Calculated properties

Formula  Symmetry  System  Functional  Remark  Result
InGaZnO4  P2/m  Zn on In's site, Ga and Zn ordered in rows, charge +1, spin 1, on the In site with 6 O at a mean 2.19 Å, about Cs symmetry, nucleus: O with 2 Zn at 2.04 to 2.05 Å and 2 In at 2.16 to 2.22 Å, 2.61 Å from the atom with the most spin, mean of 2 alike  HSE06  -  isotropic ¹⁷O hyperfine coupling a -12.5 MHz; axial ¹⁷O hyperfine coupling b (A∥ = a + 2b) -24.8 MHz; quadrupole coupling eQVzz/h of ¹⁷O -5.80 MHz; field-gradient asymmetry η 0.13; net spin on the atom (in its Voronoi cell) 0.312 electrons; net s spin on the atom (in its PAW sphere) 0.005 electrons
baddeleyite-type HfO2  -  O vacancy, charge +1, spin 1/2, on the O site with 3 Hf at a mean 2.08 Å, about C1 symmetry, nucleus: O with 4 Hf at 2.11 to 2.29 Å, 6.03 Å from the atom with the most spin  DD-PBE0 on HSE06 geometries  -  isotropic ¹⁷O hyperfine coupling a -13.8 MHz; axial ¹⁷O hyperfine coupling b (A∥ = a + 2b) -1.51 MHz; quadrupole coupling eQVzz/h of ¹⁷O -1.06 MHz; net spin on the atom (in its Voronoi cell) 0.011 electrons
α-Al2O3  -  Ge at the Al position, charge -2, spin 1/2, about C3 symmetry, nucleus: O with 4 Al at 1.87 to 1.99 Å, 2.86 Å from the atom with the most spin, mean of 3 alike  PBEsol on HSE06 geometries  this charge is never the stable one  isotropic ¹⁷O hyperfine coupling a -63.5 MHz; axial ¹⁷O hyperfine coupling b (A∥ = a + 2b) -5.25 MHz; quadrupole coupling eQVzz/h of ¹⁷O 2.24 MHz; net spin on the atom (in its Voronoi cell) 0.054 electrons
α-quartz SiO2  P3221  N on O's site next to Sn on Si's site, charge 0, spin 1/2, about C1 symmetry, nucleus: O with 2 Si at 1.61 to 1.62 Å, 2.65 Å from the atom with the most spin  DD-PBE0 on HSE06 geometries  -  isotropic ¹⁷O hyperfine coupling a -5.64 MHz; axial ¹⁷O hyperfine coupling b (A∥ = a + 2b) -6.43 MHz; quadrupole coupling eQVzz/h of ¹⁷O -5.36 MHz; net spin on the atom (in its Voronoi cell) 0.033 electrons
cubic Y2O3  Ia-3  N on O's site, charge +2, spin 1/2, about C1 symmetry, nucleus: O with 4 Y at 2.17 to 2.35 Å, 4.65 Å from the atom with the most spin  PBEsol on HSE06 geometries  -  isotropic ¹⁷O hyperfine coupling a -1.95 MHz; axial ¹⁷O hyperfine coupling b (A∥ = a + 2b) -1.89 MHz; quadrupole coupling eQVzz/h of ¹⁷O -0.81 MHz; net spin on the atom (in its Voronoi cell) 0.012 electrons
rutile GeO2  P42/mnm  N on O's site next to a vacancy of O, charge +2, spin 1/2, about C2v symmetry, nucleus: O with 3 Ge at 1.88 to 1.90 Å, 3.21 Å from the atom with the most spin, mean of 2 alike  r²SCAN on HSE06 geometries  in a test radical the isotropic part was over 25% off the all-electron value  isotropic ¹⁷O hyperfine coupling a 0.62 MHz; axial ¹⁷O hyperfine coupling b (A∥ = a + 2b) -0.61 MHz
monoclinic Hf1 O4 Zr1  #7  La at the Zr position, polar orthorhombic phase, Hf and Zr in alternate (001) planes, charge +1, spin 1, about C1 symmetry, nucleus: O with 2 Zr at 2.15 to 2.22 Å, 1 Hf at 2.23 Å and 1 O at 2.31 Å, with the most spin  HSE06  a lower, rearranged state exists; the defect's images may have set the spin's place  isotropic ¹⁷O hyperfine coupling a -28.1 MHz; axial ¹⁷O hyperfine coupling b (A∥ = a + 2b) -47.3 MHz; quadrupole coupling eQVzz/h of ¹⁷O -9.45 MHz; field-gradient asymmetry η 0.08; net spin on the atom (in its Voronoi cell) 0.599 electrons; net s spin on the atom (in its PAW sphere) 0.011 electrons
rutile TiO2  P42/mnm  vacancy of O next to a vacancy of Ti, charge -1, spin 1/2, about C1 symmetry, nucleus: O with 3 Ti at 1.89 to 2.07 Å, 2.84 Å from the atom with the most spin  HSE06  this charge is never the stable one  isotropic ¹⁷O hyperfine coupling a -3.67 MHz; axial ¹⁷O hyperfine coupling b (A∥ = a + 2b) -3.69 MHz; quadrupole coupling eQVzz/h of ¹⁷O 1.72 MHz; field-gradient asymmetry η 0.82; net spin on the atom (in its Voronoi cell) 0.019 electrons; net s spin on the atom (in its PAW sphere) 0.001 electrons
rock-salt MgO  -  N at the O position complexed with the Mg vacancy, charge -2, spin 1/2, about C4v symmetry, nucleus: O with 5 Mg at 1.97 to 2.05 Å, 3.11 Å from the atom with the most spin, mean of 4 alike  HSE06  -  isotropic ¹⁷O hyperfine coupling a -3.70 MHz; axial ¹⁷O hyperfine coupling b (A∥ = a + 2b) -2.08 MHz; quadrupole coupling eQVzz/h of ¹⁷O 1.43 MHz; field-gradient asymmetry η 0.02; net spin on the atom (in its Voronoi cell) 0.011 electrons; net s spin on the atom (in its PAW sphere) 0.001 electrons
beta-Ga2O3  -  Mg at the Ga position, charge 0, spin 1/2, on the Ga site with 6 O at a mean 2.00 Å, about C1 symmetry, nucleus: O with 2 Ga at 1.92 to 2.09 Å and 1 Mg at 2.15 Å, with the most spin  DD-PBE0 on HSE06 geometries  -  isotropic ¹⁷O hyperfine coupling a -53.4 MHz; axial ¹⁷O hyperfine coupling b (A∥ = a + 2b) -131 MHz; quadrupole coupling eQVzz/h of ¹⁷O -14.3 MHz; net spin on the atom (in its Voronoi cell) 0.888 electrons
bixbyite In2O3  Ia-3  Co on In's site, charge +1, spin 1/2, on the In site with 6 O at a mean 2.18 Å, about S6 symmetry, nucleus: O with 1 Co at 1.94 Å and 3 In at 2.22 to 2.27 Å, 1.94 Å from the atom with the most spin, mean of 6 alike  PBEsol on HSE06 geometries  -  isotropic ¹⁷O hyperfine coupling a -2.51 MHz; axial ¹⁷O hyperfine coupling b (A∥ = a + 2b) 4.40 MHz; quadrupole coupling eQVzz/h of ¹⁷O -4.85 MHz; net spin on the atom (in its Voronoi cell) 0.009 electrons
sinoite (Si2N2O)  -  nitrogen–silicon divacancy, charge 0, spin 1/2, about C1 symmetry, nucleus: O with 2 Si at 1.62 to 1.63 Å, 2.67 Å from the atom with the most spin  PBEsol on HSE06 geometries  -  isotropic ¹⁷O hyperfine coupling a -2.34 MHz; axial ¹⁷O hyperfine coupling b (A∥ = a + 2b) -8.57 MHz; quadrupole coupling eQVzz/h of ¹⁷O -4.72 MHz; net spin on the atom (in its Voronoi cell) 0.049 electrons